Calculated properties

| Compound | Space group | Functional | Result |
|---|---|---|---|
| CdKP | P4/nmm | r2SCAN+rVV10 | bulk modulus 36 GPa |
| post-perovskite IrNaO3 | - | r²SCAN | density 7.84 g/cm³; energy above competing phases -11 meV/atom; cohesive energy 4.53 eV/atom; states at Fermi level 0.47 per eV per atom |